DFT results

Calculations on the short-circuited TiN(111)/Pca2_1-Hf0.5Zr0.5O2(001)/TiN(111) heterostructure with each electrode terminated by its Ti plane (film: 8 cation layers of ordered alloy, electrodes: rock-salt TiN strained to film, model: abrupt and single-domain, P reference: cubic fluorite, top interface: 1/6 O added per outermost cation, P direction: away from top) with TASK on r²SCAN+rVV10 geometries (remark: the same calculation in HSE06 missed its lab check; the film became distorted at an interface) yield a φ_Bn at the interface where P points from the electrode into the film of 1.00 eV, a Schottky barrier for electrons Φ_Bn (P toward the contact) of 0.64 eV, a Schottky barrier for holes Φ_Bp (P away from the contact) of 4.31 eV and a Schottky barrier for holes Φ_Bp (P toward the contact) of 4.67 eV.
With ωB97X-D3(BJ), we obtain for the HfI4···HOSiH2OSiH2OH reactant complex on the gas-phase pathway to Hf(OSiH2OSiH2OH)I3 + HI (singlet; path: proton relay through the neighboring OH; second reactant: a molecular model of a pair of neighbouring silanols; surface modeled: silica) a molar entropy at 298 K and 1 bar referenced to the isolated reactants of -206.2 J/(mol K), a hafnium–oxygen interatomic distance for the additional bond joining the reactants of 2.32 Å, a MBO(Hf–O) for the additional bond between reactants 1 and 2 of 0.37 and a net Hirshfeld charge on the first reactant moiety of -0.26 e.
Calculations on the reaction Cl* + AsH3 → AsH2* + HCl on (2×1)-reconstructed Si0.5Ge0.5(100) with each dimer atom capped by one Cl (lateral cell area: 1.22 nm²) with HSE06-D3(BJ)//r²SCAN+rVV10 (remark: r2SCAN+rVV10 missed its lab check on barriers; one random arrangement of the alloy) yield a reaction barrier from the adsorbed state of 0.89 eV and an apparent barrier (transition state vs. separated reactants) of 0.69 eV.
Calculations on Si on Ga's site next to Zn on Ga's site in InGaZnO4 in P2/m (Ga and Zn ordered in rows, charge 0) with DFT-r2SCAN yield a QTAIM charge of a single O atom 0.9 Å away from the defect centre of -1.50 e, a QTAIM charge of a single Zn atom 1.6 Å away from the defect centre of 1.34 e, a QTAIM charge of a single O atom 2.3 Å away from the defect centre of -1.51 e, a QTAIM charge of a single O atom 2.4 Å away from the defect centre of -1.49 e, a QTAIM charge of a single O atom 2.5 Å away from the defect centre of -1.28 e and a QTAIM charge of a single O atom 2.6 Å away from the defect centre of -1.29 e.
Calculations on wz-Al0.75Sc0.25N:Zn,Si with 2.08% Zn and 2.08% Si as percentages of all cation sites (zero pressure, one Al34Sc12SiZnN48 SQS) with DFT-r2SCAN (remark: the same calculation in r2SCAN+rVV10 missed its lab check) yield an electromechanical coupling factor kt² of 13.6 %.
Calculations on the gas-phase reaction Te(NMe2)2 + NH3 → Te(NH2)(NMe2) + HNMe2 with r²SCAN-D4//PBE0-D3(BJ) (remark: not checked against measurements) yield a heat of reaction at 298 K (ΔH, negative if exothermic) of 10.3 kJ mol⁻¹.
Calculations on the gas-phase ligand exchange MoOCl4 + AlI3 → MoOCl3I + AlClI2 with transition-state theory with Eckart tunneling on PBE0-D3(BJ)//ωB97X-D3(BJ) (remark: not checked against measurements; part of the path wasn't followed, so the barrier may be higher; overstated, as the saddle lies below the reactants) yield a base-10 logarithm of the limiting high-pressure rate constant k_∞ in cm³ molecule⁻¹ s⁻¹ at 100 °C of -10.0, a base-10 logarithm of the limiting high-pressure rate constant k_∞ in cm³ molecule⁻¹ s⁻¹ at 200 °C of -10.9, a base-10 logarithm of the limiting high-pressure rate constant k_∞ in cm³ molecule⁻¹ s⁻¹ at 300 °C of -11.7 and a base-10 logarithm of the limiting high-pressure rate constant k_∞ in cm³ molecule⁻¹ s⁻¹ at 400 °C of -12.3.
Calculations on a free-standing (112) film of 8 cation layers cut from tetragonal (P42/nmc) Hf0.5Zr0.5O2 (indexed on a 3.6 × 3.6 × 5.2 Å cell, Hf and Zr in alternate planes, with 4 H2O taken up on each face per 37 Å² cell) with PBEsol on r²SCAN+rVV10 geometries (remark: not checked against measurements) yield a relative energy of the parent bulk polymorph, referenced to bulk monoclinic P21/c of 106.6 meV per cation.
With transition-state theory on rev-vdW-DF2//r²SCAN+rVV10, we obtain for tricarbonyl(1,3-cyclohexadiene)ruthenium adsorbed on bare TiN(100) slab (1.16 nm² supercell, gas pressure 10 Pa) (remark: not checked against measurements) a log₁₀ of the equilibrium fractional surface coverage of the undissociated molecule at 250 °C, reactions excluded of -6.1.
Calculations on the surface reaction HF_ads + O_ads → OH_ads + F_ads on Ru(0001) with optB88-vdW//rev-vdW-DF2 (remark: the same calculation in rev-vdW-DF2 missed its lab check) yield a barrier height from the separately adsorbed reactants of 0.13 eV.
Calculations on H at an interstitial site (H_i) in 4H-silicon carbide (4H polytype, charge 0, spin 1/2, about C3v symmetry, nucleus: Si with 4 C at 1.89 to 1.91 Å and 1 H at 1.94 Å, 1.94 Å from the atom with the most spin, mean of 3 alike) with DFT-HSE06 (remark: this charge is never the stable one) yield a net spin within the atom's Voronoi cell of 0.015 electrons, a PAW-sphere s spin population of the atom of 0.003 electrons, a net p-electron spin within the atom's projector augmented-wave sphere of -0.005 electrons and a d contribution to the site's PAW-sphere spin magnetisation of 0.013 electrons.
With rev-vdW-DF2, we obtain for AlH(CH3)2Cl on the γ-TiAl(110) surface terminated by Al (remark: this method missed its lab check; a bond is so stretched that an adsorbate may be little more than its pieces; some starts fell apart, so it may be short-lived) a formation energy ΔE_f with respect to solid aluminum and gaseous CH4, HCl and H2 of -1.25 eV.